Calculated properties

At the TASK level, orthorhombic SrNb$_2$O$_5$ (Cmmm, #65) shows an average DOS within approximately ±0.4 eV of the Fermi level of 0.198 states/eV per atom.